Task: estimate the PBEsol result for MgGeP2O8 [C2/m, no. 12] (remark: doubtful).
Answer: reciprocal of the direction-averaged inverse hole effective mass 1.822 m_e

Q: What does PBEsol give for Li2HgI4 [I-42m] (at 0.5 GPa) (remark: without LO-TO splitting)?
A: The highest-frequency Γ mode without LO–TO splitting is 315 cm⁻¹.